Task: estimate the HSE result for Ca on Hf's site next to W on Hf's site in monoclinic HfO2 (P21/c) (charge -2, spin 1, about C1 symmetry, nucleus: Hf with 7 O at 2.04 to 2.24 Å, 3.4 Å from the atom with the most spin).
Answer: net spin on the atom (in its Voronoi cell) 0.006 electrons and net d spin on the atom (in its PAW sphere) 0.005 electrons